Calculated properties

Crystal  Symmetry  System  Theory  Remark  Result
Hf2TaNbN2  P4mm  -  SG4  -  density of electronic states g(E) within roughly 0.4 eV on either side of the Fermi level 0.470 states/eV per atom; mixing enthalpy with respect to P4/nmm HfNbN and P4/nmm HfTaN -1.419 meV/atom
Al9Ni2  P21/c  point defect Hg_{Al} (site 5 of 5), 1 of 36 replaced  hybrid DFT (HSE06)  -  density of electronic states g(E) within roughly 0.4 eV on either side of the Fermi level 0.269 states/eV per atom
ZnCaGe  P31m  neutral point defect V_{Zn}, 27-atom supercell  DFT (LDA)  -  density of electronic states g(E) within roughly 0.4 eV on either side of the Fermi level 0.302 states/eV per atom
RhGdSi  Pnma  -  DFT (PBEsol)  -  density of electronic states g(E) within roughly 0.4 eV on either side of the Fermi level 0.566 states/eV per atom; spin polarisation near the Fermi level -9.43 %; Voigt–Reuss–Hill shear modulus 59.83 GPa; Hill-averaged Young's modulus 155.2 GPa; largest local magnetic moment (spin contribution) 7.020 Bohr magnetons; isotropic Poisson ratio (VRH) 0.297
AlYLa14  P4/mmm  neutral point defect V_{La} (site 4 of 5), 32-atom supercell  HSE12s  -  density of electronic states g(E) within roughly 0.4 eV on either side of the Fermi level 1.254 states/eV per atom
auricupride (Cu3Au)  -  -  PBEsol+D3(BJ)  -  density of electronic states g(E) within roughly 0.4 eV on either side of the Fermi level 0.296 states/eV per atom
Au4Pd4Ba3  I-42m  neutral point defect V_{Ba}, 33-atom supercell  hybrid DFT (HSE06)  -  density of electronic states g(E) within roughly 0.4 eV on either side of the Fermi level 0.265 states/eV per atom
HgCu2GeSe3Te  Cm  point defect Sb_{Ge}, 1 of 4 replaced  DFT (PBEsol)  -  density of electronic states g(E) within roughly 0.4 eV on either side of the Fermi level 0.185 states/eV per atom
AlPd6Ta  P4/mmm  neutral point defect Ta_{Al}, 32-atom supercell  SOGGA11  -  density of electronic states g(E) within roughly 0.4 eV on either side of the Fermi level 0.516 states/eV per atom
AuCo7Fe2Ti2  Pm  pair in the far arrangement  DFT (r2SCAN)  doubtful  density of electronic states g(E) within roughly 0.4 eV on either side of the Fermi level 0.910 states/eV per atom; spin polarisation near the Fermi level -50.56 %; total magnetic moment per cell 31.32 Bohr magnetons; largest local magnetic moment (spin contribution) 3.185 Bohr magnetons; pair interaction energy (negative = attractive) -0.409 eV
Mo4CrTaC4  P2/m  -  WC  -  density of electronic states g(E) within roughly 0.4 eV on either side of the Fermi level 0.635 states/eV per atom; spin polarisation near the Fermi level 14.28 %; largest local magnetic moment (spin contribution) 1.450 Bohr magnetons
Sn2PtLa  P21/m  point defect Zr_{La} (15-fold site), 1 of 8 replaced  AM05  -  density of electronic states g(E) within roughly 0.4 eV on either side of the Fermi level 0.390 states/eV per atom
In2NiTe4  I-4  point defect Fe_{Ni}, 1 of 5 replaced  hybrid DFT (HSE06)  -  density of electronic states g(E) within roughly 0.4 eV on either side of the Fermi level 0.010 states/eV per atom; total magnetic moment per cell 12 Bohr magnetons; largest local magnetic moment (spin contribution) 3.632 Bohr magnetons
GaFeMo  P-62m  neutral point defect V_{Fe} (next to 2 Fe, 6 Ga and 3 Mo), 27-atom supercell  DFT (PBEsol)  -  density of electronic states g(E) within roughly 0.4 eV on either side of the Fermi level 0.688 states/eV per atom; spin polarisation near the Fermi level 0.62 %; total magnetic moment per cell 1.455 Bohr magnetons; largest local magnetic moment (spin contribution) 0.516 Bohr magnetons
Ni4HfMg  F-43m  -  DFT (r2SCAN)  -  density of electronic states g(E) within roughly 0.4 eV on either side of the Fermi level 0.726 states/eV per atom
RuCr8  I4/mmm  -  HSEsol  -  density of electronic states g(E) within roughly 0.4 eV on either side of the Fermi level 0.576 states/eV per atom
Cu2HgSnSe2Te2  C2  Bi substituting for Se, 1 in 8  DFT (PBEsol)  -  density of electronic states g(E) within roughly 0.4 eV on either side of the Fermi level 0.205 states/eV per atom
Cr2SrP2  I4/mmm  point defect La_{Sr}, 1 of 5 replaced  AM05  -  density of electronic states g(E) within roughly 0.4 eV on either side of the Fermi level 0.734 states/eV per atom; total magnetic moment per cell 0.000 Bohr magnetons; largest local magnetic moment (spin contribution) 1.347 Bohr magnetons
Ru3Sc4Si  P4/mmm  -  hybrid DFT (HSE06)  -  density of electronic states g(E) within roughly 0.4 eV on either side of the Fermi level 0.382 states/eV per atom
AuFe4Zr  F-43m  point defect Mn_{Fe}, 1 of 16 replaced  OFR2  -  density of electronic states g(E) within roughly 0.4 eV on either side of the Fermi level 0.809 states/eV per atom; spin polarisation near the Fermi level -40.45 %; total magnetic moment per cell 34.87 Bohr magnetons; largest local magnetic moment (spin contribution) 2.919 Bohr magnetons
WMoGe2Si2  Amm2  -  HSEsol  -  density of electronic states g(E) within roughly 0.4 eV on either side of the Fermi level 0.089 states/eV per atom
CuPdMg3  Cmcm  neutral point defect Cu_{Mg} (site 2 of 3), 30-atom supercell  DFT (r2SCAN)  -  density of electronic states g(E) within roughly 0.4 eV on either side of the Fermi level 0.321 states/eV per atom
Al7In6  R-3m  point defect Hg_{In} (16-fold site), 1 of 24 replaced  r²SCAN+SOC  doubtful  density of electronic states g(E) within roughly 0.4 eV on either side of the Fermi level 0.381 states/eV per atom
GaPd14Mn  P4/mmm  point defect Cd_{Pd} (site 2 of 5), 1 of 28 replaced  DFT (PBEsol)  -  density of electronic states g(E) within roughly 0.4 eV on either side of the Fermi level 1.090 states/eV per atom; spin polarisation near the Fermi level 0.41 %; largest local magnetic moment (spin contribution) 3.926 Bohr magnetons